We ran PBEsol on Ti₃VO₈ (Cmmm) (+2.4% biaxial strain in the (100) plane, other dimensions held) and found that its largest local magnetic moment (spin contribution) is 0.852 μ_B, its strain energy is 20.91 meV/atom and its average in-plane normal stress (+ tensile, − compressive) is 13.35 GPa.

When Ga₃Al₅N₈ (P3m1) (P3m1 order with 38% unlike pairs) is calculated with PBEsol, the volume is 11 Å³ per atom.

When W₃MoO₁₂ (I4mm) (-1.6% uniaxial strain along [110]) is calculated with r2SCAN, the effective mass of electrons is 0.27 m₀.

We ran PBEsol on MoSiC₂ (P3m1) (at 4 GPa) and found that its D(E) averaged from about 0.2 eV below to about 0.2 eV above E_F is 0.416 states/eV per atom.

When a 2D slab of CuC₂N₂Se₂ is calculated with AM05, the formation energy per atom is 0.5 eV atom⁻¹.

When HfTa₂Nb₂C₅ (P1) (Cm order) is calculated with r²SCAN+SOC, the D(E) averaged from about 0.4 eV below to about 0.4 eV above E_F is 0.299 states/eV per atom.

We ran LDA on Y₂PbSnO₆ (R3̄) and found that its directional harmonic mean hole mass ⟨1/m_h*⟩⁻¹ is 4.338 m₀.

We ran PBEsol on Ni₄GeSi₃ (R3) (+3% biaxial strain in the (0001) plane, other dimensions held) and found that its average in-plane normal stress (+ tensile, − compressive) is 10.43 GPa.

We ran MACE-MPA-0 (machine-learned potential) on Fe₃Ga₃N₄Cl₄ (Imm2) (+2.4% biaxial strain in the (001) plane) and found that its strain energy is 6.249 meV/atom and its average in-plane normal stress (+ tensile, − compressive) is 2.556 GPa.

When In₂Sb₂S₃Te₃ (Cm) is calculated with PET-OMat-S+D3(BJ) (machine-learned potential), the Voigt–Reuss–Hill shear modulus is 15.14 GPa and the polycrystalline Young's modulus (Hill) is 39.79 GPa.

When LaYAl₂O₆ (I4̄2m) is calculated with r2SCAN, the calculated E_g (direct) is 4.179 eV.

We ran PBEsol on Hf₂CN (R3̄m) and found that its formation energy per atom is -1.5 eV atom⁻¹.